formula & system & functional & remark & lower limit of log10 of the uptake rate on TiN(100) over that on Si3N4 (250 °C) & upper limit of log10 of the uptake rate on TiN(100) over that on Si3N4 (250 °C) \\
\hline
bare TiN(100) versus amorphous Si3N4 with 4.3 NH2 and 4.3 NH per nm² & initial uptake of bis(cyclopentadienyl)ruthenium after the inhibitor aniline (100 Pa; a layer with a one-molecule gap in each cell wherever it stays), precursor at 10 Pa & transition-state theory on optB88-vdW//r2SCAN+rVV10 (no better than guessing on published processes) & r2SCAN+rVV10 missed its lab check on sticking probabilities; first steps on ideal surfaces, not a film's selectivity; one patch of a glass that a learned potential made; the limits are for a further step that takes 1 s or no time; the slab has a lower form; this approach missed its lab check on selectivity; uptake on TiN(100) is rough & 17.4 & 18.5 \\